Computed values

FeRuPt4Ni4 (P4mm) | WC | density of states within about 0.2 eV of the Fermi energy 1.421 states/eV per atom | spin polarization near the Fermi level -40.29 % | largest local spin magnetic moment μ_spin 2.816 μB